Computed values

crystal & space group & functional & remark & formation enthalpy [eV/atom] \\
\hline
BaIrGa2 & R-3m & hybrid DFT (HSE06) & doubtful: it includes the strain energy of another functional's geometry & -0.57 \\
cesium silver bromide CsAgBr$_{2}$ & R-3m & DFT-PBEsol & - & -1.08 \\
Sc$_{4}$HfZrCo$_{6}$ intermetallic & I4/mmm & MACE-MPA-0 (machine-learned potential) & - & -0.37 \\
copper aluminum silicide CuAl$_{6}$Si$_{2}$ & P-62m & rSCAN & doubtful: it includes the strain energy of another functional's geometry & 0.03 \\